According to HSE06+D3(BJ), H₂CdF₄ [C2/m, no. 12] (remark: doubtful: it includes the strain energy of another functional's geometry) has a formation energy per atom of -1.93 eV per atom.
According to r2SCAN, indium gallium aluminum phosphide (InGaAl₅P₇) [R3m, no. 160] has a formation energy per atom of -0.65 eV per atom.
At the r2SCAN level, intermetallic Sc₅Ag₄Al [P4/mmm, no. 123] (biaxially strained by +0.75% in the (100) plane) shows a lattice parameter c of 17.21 angstrom, a mass per unit volume of 5.691 g/cm3, a mean nearest-neighbour (NN) spacing of 2.946 angstrom, a minimum distance from Al to its nearest neighbors of 2.959 angstrom, a maximum first-shell Al–neighbour separation r_max of 2.959 angstrom and a relative change in the (100) interplanar spacing of -1.016 %.
According to HSE12s, tantalum nickel boride (TaNiB) [Cmcm, no. 63] (external pressure of 8 GPa) has an electronic DOS in a window of about ±0.2 eV centered on the Fermi energy of 0.229 states/eV per atom.
At the PBEsol level, molybdenum chromium palladium nitride (Mo₂CrPdN) [P4/mmm, no. 123] (remark: without LO-TO splitting) shows a highest phonon wavenumber at q = 0 (without LO–TO splitting) of 680 1/cm.
At the LDA level, bismuth tantalum oxide (BiTaO₄) [I4₁/amd, no. 141] shows a CBM effective mass of 0.48 m₀.
According to PBEsol, intermetallic V₃Ru₂ [C2/c, no. 15] (at the lattice parameters of V₃Co₂) has an electronic DOS in a window of about ±0.4 eV centered on the Fermi energy of 0.964 states/eV per atom.
According to PBEsol, vanadium molybdenum boride (VMoB₃) [Amm2, no. 38] (ordered Amm2 structure with 56% unlike-atom pairs) has a V/N of 8.7 A^3/atom.
At the PBEsol level, Ti4AuAl3 [P4/mmm] shows a formation energy per atom of -0.42 eV per atom.
At the PBEsol level, GaIn₄N₄As [I4̄m2, no. 119] (remark: without LO-TO splitting) shows a highest phonon wavenumber at q = 0 (without LO–TO splitting) of 534 1/cm.
At the HSE06 level, IrCo5 [P-62m] (remark: doubtful: it relaxed to a cell whose proportions differ from the given one's by over 8%) shows a net magnetic moment μ of 1.77 Bohr magnetons per atom.
According to r²SCAN+rVV10, molybdenum platinum selenide (MoPt₄Se₁₀) [C2/m, no. 12] has an electronic DOS in a window of about ±0.4 eV centered on the Fermi energy of 0.227 states/eV per atom, a spin polarization near EF of 46.10 % and a maximum local spin moment of 2.004 μ_B.
According to LDA, calcium zinc bismuth antimonide (CaZnBiSb) [I4/mmm, no. 139] has a formation energy per atom of -0.48 eV per atom.
According to GAM, HgCd₄Se₂Te₃ [R3m, no. 160] (external pressure of 2 GPa) has a V/N of 33.9 A^3/atom.
At the LDA level, ruthenium boride (Ru₂B₃) [P6₃/mmc, no. 194] (under +3.38% shear between [112̄0] and [0001]) shows an electronic DOS in a window of about ±0.2 eV centered on the Fermi energy of 0.210 states/eV per atom.
At the MACE-MPA-0 (machine-learned potential) level, barium calcium ruthenium selenide (Ba₂CaRuSe₆) [I4/m, no. 87] shows a formation energy per atom of -1.16 eV per atom.
According to PBEsol, Rb3RhH6 [Fm-3m] (at 1.5 GPa) has a CBM effective mass of 0.53 m₀.
According to PBEsol+DMFT, ZnMnLa₂As₂S₂ [P4̄m2, no. 115] (+1% biaxial strain parallel to (100), zero out-of-plane strain) has a max. long-lived d moment (PM state) of 4.589 μ_B and a largest instantaneous d-shell moment m_inst of 4.638 μ_B.
At the PBEsol level, intermetallic Pt₂PbGa₂ [P6₃/mmc, no. 194] shows a computed band gap Eg of 0.00 eV.
According to HSE06, niobium antimonide (Nb₅Sb) [Cmmm, no. 65] has a computed band gap Eg of 0.00 eV.
At the SCAN level, intermetallic TiW₂Al₆ [C222, no. 21] (external pressure of 3 GPa) shows a computed band gap Eg of 0.00 eV.
According to PBEsol, AlTi₃C₂ MAX phase (biaxially strained by -2% in the (112̄0) plane) has a V/N of 12.0 A^3/atom.
At the r²SCAN+rVV10 level, lead mercury telluride (PbHgTe₂) [Amm2, no. 38] shows a V/N of 32.1 A^3/atom.
At the LDA level, HfPd [Pmma] (remark: doubtful: it relaxed to a cell whose proportions differ from the given one's by over 8%) shows a V/N of 16.9 A^3/atom.